Formula	Space group	Theory	Remark	Enthalpy of mixing ΔH_mix from the Pm-3m end members Ca3SiO and Ca3CO [meV/atom]
Ca6SiCO2	Fm-3m, #225	MACE-MPA-0 (machine-learned potential)	doubtful: the cell and its end members may not have kept one structure	-5.546